DFT results

## Co2Ir [P6/mmm, No. 191]
DFT-r2SCAN results
EFG V_zz (Co): 4.21 ×10²¹ V/m²
EFG asymmetry (Co): 0.00
magnitude of the Co quadrupole coupling constant: 42.7 MHz
highest Co NQR frequency: 9.16 MHz

## Ti3Ru4Al [I4/mmm, No. 139]
DFT-r2SCAN results
EFG V_zz (Ru): 2.71 ×10²¹ V/m²
EFG asymmetry (Ru): 0.20
magnitude of the Ru quadrupole coupling constant: 30.1 MHz
highest Ru NQR frequency: 8.95 MHz
EFG V_zz (Al): -0.17 ×10²¹ V/m²
EFG asymmetry (Al): 0.00